Computed values

a Si dangling bond (backed by two Si and one O) near the interface of HfO2/SiO2 on Si(001), 0.6 Å into the Si from interface 1, the upper (001) face of Si against SiO2, total charge 0, reaction: Si• + H2S → Si-SH + H | LC-ωPBE (remark: one path at one site in one model; the released atom ends up bonded, not free; more than one step, with one saddle converged; not checked against measurements) | transition-state energy relative to the isolated neutral dangling bond and gas-phase H2S: 1.35 eV